DFT results

When the reaction [C4H10O3P]H* + Hf(NMe2)4 → [C4H10O3P]Hf(NMe2)3* + HNMe2 (Hf(NMe2)4 = tetrakis(dimethylamido)hafnium) at a full inhibitor layer of butylphosphonic acid (bound by BuPO3H2 + OH* → PC4H10O3* + H2O; 4.5 per nm²) on hydroxylated m-ZrO2(-111) slab carrying 4.5 bridging OH per nm² (1.33 nm² cell, gas at 10 Pa) is calculated with transition-state theory on HSE06-D3(BJ)//r2SCAN+rVV10 (remark: not checked against measurements; an unconfirmed saddle; the reference layer relaxed to a lower form; with estimated vibrations), the Arrhenius parameter Ea for the rate constant from the adsorbed state at 250 °C is 0.56 eV, the decadic logarithm of the rate coefficient in s⁻¹ for reaction out of the adsorbed state at 250 °C is 4.5 and the lg of the reactive collision probability at the surface at 250 °C is -8.6.

When a surface Al atom (bonded to 5 O; 1.3 Å below the adsorbate-free surface's top heavy atom) beside intact adsorbed SnBr4 on α-Al2O3 (0001) (hydroxylated, bridging OH: 15.3 nm⁻²) (coverage 0.73 per nm²) is calculated with HSE06 ΔSCF on r2SCAN+rVV10 geometries (remark: its lab check passed, but had no case like this; a bond of the surface opens), the Al 2p3/2 core-level shift with respect to the substrate line is 0.51 eV.

We ran transition-state theory on ωB97M-V//r2SCAN+rVV10 on PCl3 adsorbed on amorphous HfO2 film surface with an areal OH density of 6.7/nm² (1.19 nm² cell) (remark: not checked against measurements; one patch of a glass that a learned potential made) and found that its Arrhenius parameter Ea of molecular desorption at 250 °C is 0.76 eV, its base-10 logarithm of the rate constant for desorption of the intact molecule in s⁻¹ at 150 °C is 7.2, its base-10 logarithm of the rate constant for desorption of the intact molecule in s⁻¹ at 250 °C is 9.0, its base-10 logarithm of the rate constant for desorption of the intact molecule in s⁻¹ at 350 °C is 10.2 and its base-10 logarithm of the rate constant for desorption of the intact molecule in s⁻¹ at 450 °C is 11.0.

We ran r2SCAN on r2SCAN+rVV10 geometries on a surface O atom (bonded to Si, and to Zr of the adsorbate; 0.3 Å below the adsorbate-free surface's top heavy atom) beside the adsorbed product of the step O-ZrCl3* + H2O → O-ZrCl2(OH)* + HCl (earlier: ZrCl4 binds at O-H and loses Cl as HCl) on α-cristobalite SiO2(101) with 4.9 single silanols per nm² (coverage 0.61 per nm²) (remark: the product may have lower forms) and found that its O Bader charge (ground state) is -1.45 e and its Bader charge on core-ionised O, counting the hole's positive charge is -0.83 e.

We ran HSE06-D3(BJ)//r2SCAN+rVV10 on the reaction N-H* + SiMe3(NC4H8) → N-SiMe3* + pyrrolidine (first ligand exchange) on β-Si3N4(0001) surface with 6.0 NH2/nm² and 6.0 NH/nm² (1.50 nm² cell) (remark: not checked against measurements) and found that its energy of adsorption before reaction, with negative values for bound states is -0.71 eV, its reaction energy with both reactants and products at infinite separation is -0.44 eV, its E_rxn with the gaseous product still adsorbed, relative to the separated reactants is -0.86 eV and its product desorption energy is 0.42 eV.

We ran scalar-relativistic ωB97M-V on the isolated neutral O–Zr diatomic system (lowest electronic state found, spin-unrestricted) (remark: unlike r2SCAN's) and found that its net number of unpaired electrons at 0.7 Å is 2, its net number of unpaired electrons at 0.8 Å is 2, its net number of unpaired electrons at 1.2 Å is 0.00, its net number of unpaired electrons at 1.3 Å is 0.00, its net number of unpaired electrons at 1.4 Å is 0.00 and its net number of unpaired electrons at 1.5 Å is 0.00.

When the reaction Si-O + H2O → Si-OH + H-O of one molecule with one Si-O bond in amorphous silicon oxyfluoride (SiOF) whose F atomic fraction is 7% (represented by Si36F8O68) (at one 1.63 Å bond picked as typical, with the attacked Si bonded to 4 O, and the leaving O to 2 Si at an angle of 130° to the bond, in the product) is calculated with r2SCAN+rVV10 (remark: the glass is a bond-switching model), the net charge on the attacked Si by Bader partitioning is 3.26 e, the leaving O Bader charge is -1.46 e, the Bader charge on the O atom of the molecule is -1.48 e and the transferred-H Bader charge is 0.65 e.

We ran HSE06 on r2SCAN geometries on an O atom (bonded to 1 In, 1 Ga and 1 Zn; 2.92 Å from the defect) at an O vacancy (charge +2; the missing O was bonded to 2 In, 1 Ga and 1 Zn; nearest metals Zn at 2.2 Å, In at 2.5 Å, In at 2.6 Å, Ga at 3.0 Å and Ga at 3.3 Å) in InGaZnO4 in a low-density amorphous state at 5.53 g/cm³ (remark: such values missed their lab check; a learned potential made the glass; includes a lasting rearrangement of the glass) and found that its NQCC C_Q for ¹⁷O is 5.81 MHz.